Simulation summary

When Ca2MgNi2 (space group Immm, orthorhombic) is calculated with r2SCAN (remark: metallic, and in good metals electrons carry most of the heat), the B/G ratio is 1.93, the vl is 4.94 km/s, the shear wave velocity is 2.73 km/s, the mean sound speed is 3.05 km/s, the Debye temperature is 329 K and the minimal lattice thermal conductivity (k_min) is 0.76 W/(m K).
When Hf3Pt4Si4 (space group Immm, orthorhombic) is calculated with r2SCAN, the interband ε2 averaged over 800–2500 nm is 29.
We ran r2SCAN on La5Ga2Sn5 (space group C2/m, monoclinic) and found that its L* value is 76, its redness (a*) is 1, its CIE 1976 b* coordinate is 2 and its C* value in CIELAB color space is 2.
We ran r2SCAN on the 121Sb Mössbauer effect in stumpflite (PtSb) and found that its isomer shift (IS) at the Sb site relative to InSb is -0.70 mm/s, its Sb quadrupole coupling constant is -0.62 mm/s, its electric field gradient (EFG) Vzz at antimony nuclei is 1.41 ×10²¹ V/m² and its Sb quadrupolar asymmetry parameter ηQ is 0.00.